At the r2SCAN level, Ca1 Pb1 Sr1 (space group Pnma) shows a mean on site force constant (Sr) of 42 N/m, a mean on site force constant (Ca) of 59 N/m and a mean on site force constant (Pb) of 59 N/m. According to HSE06 with spin–orbit coupling, conduction electrons in Bi2 Pt3 Se2 (space group I2₁3) has a Seebeck coefficient at 600 K (doping 1e+18 per cm³) of -10 μV/K, a Seebeck coefficient at 600 K (doping 1e+19 per cm³) of -10 μV/K, a Seebeck coefficient at 600 K (doping 1e+20 per cm³) of -10 μV/K and a Seebeck coefficient at 600 K (doping 1e+21 per cm³) of -5 μV/K. At the r2SCAN with spin–orbit coupling level, conduction electrons in Al4 O11 Y4 (space group Pm) shows a Seebeck coefficient at 600 K (doping 1e+18 per cm³) of -695 μV/K, a Seebeck coefficient at 600 K (doping 1e+19 per cm³) of -497 μV/K, a Seebeck coefficient at 600 K (doping 1e+20 per cm³) of -301 μV/K and a Seebeck coefficient at 600 K (doping 1e+21 per cm³) of -120 μV/K. At the HSE06 with spin–orbit coupling level, conduction electrons in Ba3 Ca1 O9 Sb2 (space group C2/c) shows a Seebeck coefficient at 900 K (doping 1e+18 per cm³) of -529 μV/K, a Seebeck coefficient at 900 K (doping 1e+19 per cm³) of -332 μV/K and a Seebeck coefficient at 900 K (doping 1e+20 per cm³) of -150 μV/K. According to r2SCAN, Ag2 O7 Ru2 (space group C2/m) has a rms displacement at 298 K (Ag, a) of 0.127 Å, a rms displacement at 298 K (Ag, b) of 0.134 Å, a rms displacement at 298 K (Ag, c) of 0.139 Å, a rms displacement at 298 K (Ru, a) of 0.087 Å, a rms displacement at 298 K (Ru, b) of 0.136 Å and a rms displacement at 298 K (Ru, c) of 0.123 Å. At the r2SCAN level, the Be(1s) photoemission peak of Be1 F6 Ho1 K1 (space group P2₁/m) (reference: beryllium, in space group 194) shows a binding energy from the valence band top of 110.23 eV, a binding energy shift of -1.57 eV, an initial state part of the shift of -5.43 eV and a screening part of the shift of 3.86 eV. At the r2SCAN level, Ba1 Mg1 O2 (space group P3₁21) shows a static dielectric constant of 12.2. According to r2SCAN, Hf1 O5 Te1 (space group C2/c) (at 600 kelvin) has a lattice thermal conductivity within one 100 nm grain (a) of 7.2 W/(m K), a lattice thermal conductivity within one 100 nm grain (b) of 3.5 W/(m K) and a lattice thermal conductivity within one 100 nm grain (c) of 3.5 W/(m K).